{"formula": "theta-alumina", "case": "Vac(Al) defect, charge -2, spin 1/2, on the Al site with 4 O at a mean 1.77 Å, about Cs symmetry, nucleus: Al with 6 O at 1.84 to 1.96 Å, part of the defect, 3.55 Å from the atom with the most spin", "xc": "r2SCAN on HSE06 geometries", "e²qQ/h of ²⁷Al [MHz]": 4.92, "spin density integrated over the atom's Voronoi cell [electrons]": 0.000}
{"formula": "2H-aluminum nitride", "case": "P(N) defect, charge +3, spin 1/2, about C1 symmetry, nucleus: Al with 4 N at 1.87 to 2.01 Å, 3.06 Å from the atom with the most spin", "xc": "PBEsol on HSE06 geometries", "remark": "a lower, rearranged state exists", "e²qQ/h of ²⁷Al [MHz]": 10.3, "spin density integrated over the atom's Voronoi cell [electrons]": 0.008}